Calculated properties

crystal  functional  net Bader charge on the adsorbate in the transition state [e]
reaction W((CH3)3CN)2(N(CH3)2)2* → W(CH3C(CH2)(CH3)N)((CH3)3CN)(N(CH3)2)2* + H* on Si-terminated tetragonal WSi2(112)  rev-vdW-DF2  -1.40